First-principles data

| Compound | System | Functional | Remark | Minimum segregation energy over all sites, relative to the most stable bulk Rh site (negative if bound) [eV] |
|---|---|---|---|---|
| S at the Σ3(112)[1-10] symmetric tilt GB in fcc Rh | with 1.41 solute atoms per square nanometre | r2SCAN | this method missed its lab check | -1.24 |